- bare, unpassivated (10$\bar{1}$0) AlN, O atom (in C12H10Co2O6; bonded to C; 2.8 Å above the adsorbate-free surface's top heavy atom) of reacted dicobalt hexacarbonyl tert-butylacetylene (rearranged), adsorption density 0.59 nm⁻²: PBEsol ΔSCF on r²SCAN+rVV10 geometries (remark: its lab check passed, but had no case like this; other products may be lower; less sure, as electrons probably drifted into a level that the hole pulls down) O 1s core ionization energy (relative to the vacuum level of the surface with no adsorbate, calibrated using one experimental peak) 538.21 eV
- adsorbate-free Ir(111), band of the antisymmetric deformation of CH3 bonded to Ir (mixed with the umbrella of CH3 bonded to N; antisymmetric deformation of CH3 bonded to Si; 2 modes per cell) at the reacting site after the step SiMe3* → SiMe2* + Me* (earlier: SiMe3(NMe2) dissociates at its bond to NMe2), supercell cross-section 1.0 nm²: DFT (PBEsol) (remark: not checked against measurements; the product may have lower forms) per-cell infrared absorption intensity for light polarized normal to the surface 1.5 km/mol